Simulation summary

Crystal; Space group; Case; Functional; Result
Hf2Zr2CN3; R3m, #160; uniaxial [0001] strain of +1%; PET-OMat-S (machine-learned potential); "energy relative to the unstrained cell 1.174 meV/atom; uniaxial stress, positive in tension 3.106 GPa"
NbNi9Ga2; P4/mmm; -2% biaxial strain in the (001) plane; PET-OMat-S (machine-learned potential); "energy relative to the unstrained cell 7.953 meV/atom; mean in-plane stress, positive in tension -5.619 GPa"
Ti3NbC4; P-43m, #215; uniaxial [110] strain of +2%; GFN1-xTB (tight binding); "energy relative to the unstrained cell 1.185 meV/atom; uniaxial stress, positive in tension 1.514 GPa"
beta-trisilicon tetranitride; -; +1.2% biaxial strain parallel to (0001); GFN1-xTB (tight binding); "energy relative to the unstrained cell 4.150 meV/atom; mean in-plane stress, positive in tension 4.821 GPa"
BaPbSn2O6; P4/mmm, #123; [100]–[001] shear strain: +3.6%; MACE-MPA-0 (machine-learned potential); "energy relative to the unstrained cell 4.506 meV/atom; shear stress 2.807 GPa"
AlSb; F-43m; +1.5% biaxial strain in the (111) plane; PBE; "energy relative to the unstrained cell 4.599 meV/atom; mean in-plane stress, positive in tension 1.577 GPa"
ordered Zr0.5Ti0.5O2; Pmn21, #31; +1% biaxial strain parallel to (001); rigid-ion Morse (force field); "energy relative to the unstrained cell 1.434 meV/atom; mean in-plane stress, positive in tension 1.182 GPa"
ordered AlP0.5As0.5; R3m, #160; +3% biaxial strain parallel to (0001); PBE; "energy relative to the unstrained cell 19.63 meV/atom; mean in-plane stress, positive in tension 4.525 GPa"
zinc-blende AlAs; F-43m; +1% biaxial strain in the (111) plane; WC; "energy relative to the unstrained cell 2.252 meV/atom; mean in-plane stress, positive in tension 1.518 GPa"
Cu2CdSnO4; P312, #149; +2% biaxial strain parallel to (10-10); MACE-MPA-0 (machine-learned potential); "energy relative to the unstrained cell 7.154 meV/atom; mean in-plane stress, positive in tension 3.882 GPa"
CrFeB8; P2/m, #10; uniaxial [100] strain of +3%; MACE-MPA-0 (machine-learned potential); "energy relative to the unstrained cell 8.750 meV/atom; uniaxial stress, positive in tension 12.52 GPa"
ordered Sn0.25Si0.75O2; Cmmm, #65; uniaxial [100] strain of +2.4%; PET-MAD-S 1.6 (machine-learned potential); "energy relative to the unstrained cell 7.146 meV/atom; uniaxial stress, positive in tension 10.53 GPa"